DFT results

compound	symmetry	case	method	remark	transverse ordinary magnetoresistance Δρ/ρ_0 (three-axis mean, B × mean free path = 100 T·nm) [%]	transverse ordinary magnetoresistance Δρ/ρ_0 (three-axis mean, B × mean free path = 1000 T·nm) [%]	longitudinal orbital magnetoresistance Δρ/ρ at Bℓ = 100 T nm, averaged over three axes [%]	longitudinal orbital magnetoresistance Δρ/ρ at Bℓ = 1000 T nm, averaged over three axes [%]
PdNiGe	P4/nmm	r2SCAN structure	r²SCAN + Boltzmann transport with a constant mean free path	not checked against measurements	1.4	51	0.97	31
AlLuSi	Cmcm	r2SCAN structure, axes a < c < b	HSE06 + Boltzmann transport with a constant mean free path	not checked against measurements	1.2	37	0.44	16
PtLuGe	Pnma	r2SCAN structure, axes b < a < c	LAK + Boltzmann transport with a constant mean free path	not checked against measurements	2.2	46	1.4	24
PbMg₂	Pnma	r2SCAN structure, axes b < a < c	r²SCAN + Boltzmann transport with a constant mean free path	not checked against measurements	3.1	74	1.0	9.8
B1 LaSe	-	r2SCAN structure	r²SCAN + spin-orbit coupling + Boltzmann transport with a constant mean free path	not checked against measurements; without dispersion, so weakly bound layers or chains may lie too far apart	0.21	5.3	0.16	2.1
HfTe₃	P2₁/m	r2SCAN structure, axes b < a < c	LAK + Boltzmann transport with a constant mean free path	not checked against measurements; without dispersion, so weakly bound layers or chains may lie too far apart	1.7	42	0.83	14
Hf5Ir3	P63/mcm	r2SCAN structure	r²SCAN + Boltzmann transport with a constant mean free path	not checked against measurements	5.2	92	2.4	27
Heusler InTiNi₂	-	r2SCAN structure	LAK + Boltzmann transport with a constant mean free path	not checked against measurements; the lattice has imaginary phonons at 295 K in one or more functionals	1.3	38	0.83	13
SnPt₂Sc	Fm3̄m	r2SCAN structure	PBEsol + Boltzmann transport with a constant mean free path	not checked against measurements; the lattice has imaginary phonons at 295 K in one or more functionals	1.6	46	0.93	20
Rh₂CaGe₂	I4/mmm	r2SCAN structure	PBEsol + Boltzmann transport with a constant mean free path	not checked against measurements	0.63	16	0.16	6.6
Ni₁₂Lu₂P₇	P6̄	r2SCAN structure	LAK + Boltzmann transport with a constant mean free path	not checked against measurements	2.4	81	1.2	23
Nb₂Se₃	P2₁/m	r2SCAN structure, axes b < a < c	r²SCAN + Boltzmann transport with a constant mean free path	not checked against measurements	3.7	82	1.9	32
Sc₅Si₃	P6₃/mcm	r2SCAN structure	r²SCAN + Boltzmann transport with a constant mean free path	not checked against measurements	2.4	49	0.81	14
Be₁₂W	I4/mmm	r2SCAN structure	r²SCAN + spin-orbit coupling + Boltzmann transport with a constant mean free path	not checked against measurements	2.5	72	0.88	16
Ca2InN	Cmcm	r2SCAN structure, axes a < c < b	r²SCAN + spin-orbit coupling + Boltzmann transport with a constant mean free path	not checked against measurements	1.6	64	0.32	13
CaCu5-type LaCu5	P6/mmm	r2SCAN structure	LAK + Boltzmann transport with a constant mean free path	not checked against measurements	2.4	55	1.1	17
Sc₃As₂	Pnma	r2SCAN structure, axes b < a < c	r²SCAN + Boltzmann transport with a constant mean free path	not checked against measurements	1.3	46	0.47	15
InNi₂Y₂	P4/mbm	r2SCAN structure	r²SCAN + Boltzmann transport with a constant mean free path	not checked against measurements	3.0	64	1.1	14
BiIn₂	P6₃/mmc	r2SCAN structure	PBEsol + Boltzmann transport with a constant mean free path	not checked against measurements; without dispersion, so weakly bound layers or chains may lie too far apart	4.5	81	1.8	26
filled skutterudite Ru₄LaP₁₂	-	r2SCAN structure	LAK + Boltzmann transport with a constant mean free path	not checked against measurements	0.75	26	0.45	15
LaNi2Si	R-3m	r2SCAN structure	r²SCAN + spin-orbit coupling + Boltzmann transport with a constant mean free path	not checked against measurements	1.0	24	0.50	14
SrHgPb	P63mc	r2SCAN structure	PBEsol + Boltzmann transport with a constant mean free path	not checked against measurements	4.5	140	1.7	22
Sn₂Cu₂Y	P4/nmm	r2SCAN structure	LAK + Boltzmann transport with a constant mean free path	not checked against measurements	4.1	70	2.6	34
D019 YAl₃	P6₃/mmc	r2SCAN structure	LAK + Boltzmann transport with a constant mean free path	not checked against measurements	2.6	58	1.4	31
YB₆	Pm3̄m	r2SCAN structure	r²SCAN + spin-orbit coupling + Boltzmann transport with a constant mean free path	not checked against measurements	0.94	13	1.1	13
Rh₂BaSi₂	P2₁/c	r2SCAN structure, axes b < c < a	HSE06 + Boltzmann transport with a constant mean free path	not checked against measurements	2.0	63	0.96	19
Tl₂Pd₃Se₂	R3̄m	r2SCAN structure	r²SCAN + spin-orbit coupling + Boltzmann transport with a constant mean free path	not checked against measurements	2.4	76	1.1	27
1T-Nb₂CS₂	P3̄m1	r2SCAN structure	LAK + Boltzmann transport with a constant mean free path	not checked against measurements; without dispersion, so weakly bound layers or chains may lie too far apart	1.6	56	1.2	18
InPt₂Ca₂	C2/c	r2SCAN structure, axes b < c < a	HSE06 + Boltzmann transport with a constant mean free path	not checked against measurements	3.1	60	1.5	29
Ba₃Ge₂N₂	P2₁/m	r2SCAN structure, axes b < a < c	r²SCAN + spin-orbit coupling + Boltzmann transport with a constant mean free path	not checked against measurements; without dispersion, so weakly bound layers or chains may lie too far apart	1.1	63	1.2	53
In₂Ni₃S₂ shandite	-	r2SCAN structure	r²SCAN + spin-orbit coupling + Boltzmann transport with a constant mean free path	not checked against measurements	2.5	58	2.0	38
Ru₂P	Pnma	r2SCAN structure, axes b < a < c	HSE06 + Boltzmann transport with a constant mean free path	not checked against measurements	2.6	75	1.2	18